First-principles data

Cu (Fm3̄m, #225), substitutional-interstitial Ta-H pair (Ta on the Cu site), 108-site supercell, 3.21 Å apart, sharing 3 host neighbours, H beside 6 Cu; DFT (r2SCAN); shortest H-Cu distance: 1.80 Å